First-principles data

crystal & system & theory & remark & result \\
\hline
low-density amorphous InGaZnO$_{4}$ (5.24 g/cm³) with an O vacancy & E$_{F}$ at the CBM, referenced to ½O$_{2}$ & DD-PBE0 & a learned potential made the glass; not checked against measurements & σ(E$_{f}$) over sites, q = +2 0.74 eV \\
Mo(110) with half a monolayer of O adsorbed at three-fold hollows in a (2×1) pattern & C atom (bonded to 3 H and N; one of 4 alike) of intact adsorbed Hf(NEtMe)4, adsorbed at an areal density of 0.55/nm² & r²SCAN+rVV10 & at best metastable, as a reacted form is lower & C-H bond length (min) 1.09 Å; maximum bond distance r$_{max}$(C–H) 1.10 Å; bond length d(C-N) 1.47 Å; vertical distance above the highest heavy atom of the adsorbate-free surface 1.9 Å \\